First-principles data

Q: What does r²SCAN give for DyZr3Ir2 (Fd-3m)?
A: The formation energy is -0.64 eV/atom.

Task: estimate the GGA-PBEsol result for Heusler Cu2ZrIn.
Answer: formation energy -0.27 eV/atom

Q: What does HSE give for BaTa2O3(PO4)2 (R-3c)?
A: The formation energy is -2.85 eV/atom.

Q: What does r²SCAN give for TbMn2Ge2 (I4/mmm)?
A: The formation energy is -0.60 eV/atom.